Calculations on near-interfacial V_O in an amorphous La$_2$O$_3$/SiO$_2$ bilayer, both layers amorphous (1.2 Å into the amorphous SiO2 from interface 1, total charge 0, reaction: Si-Si + a free H atom → Si• + H-Si, or a bridge of H) with r2SCAN (remark: one path at one site in one model; may include a change elsewhere in the stack; not checked against measurements) yield an energy of the transition state relative to the neutral site alone and a free H atom of -0.11 eV and a final-state total energy relative to the neutral site and atomic H in vacuum of -1.38 eV. With HISS, we obtain for missing O atom near the interface of a GeO$_2$ film on Ge(001) (5.1 Å into the amorphous GeO2 from interface 2, total charge 0, reaction: Ge-Ge + a free H atom → Ge• + H-Ge, or a bridge of H) (remark: one path at one site in one model; not checked against measurements) an energy of the transition state relative to the neutral site alone and a free H atom of 0.04 eV and a final-state total energy relative to the neutral site and atomic H in vacuum of -2.35 eV.